DFT results

At the ωB97X-D3(BJ) level, gaseous CrH2 (name: chromium dihydride) shows a central atom–ligand distance d(Cr–H) of 1.650 angstrom and a θ_H-Cr-H of 113 °. At the DLPNO-CCSD(T)/CBS//B3LYP-D4 plus ωB97M-V/SMD solvation level, the aqueous-phase reaction between H3PO4 and Si(OH)4 giving Si(OH)3(OP(O)(OH)2) and H2O (undissociated species, c = 1 mol/L, pure H2O as implicit solvent only) (remark: checked against only a few measurements) shows a G(products) − G(reactants) at 25 °C of 5.8 kJ/mol.